Ag₃Sb₃Te₂ (P4/mmm) by r2SCAN → modulus of rigidity (G) 15 GPa, Young's modulus 43 GPa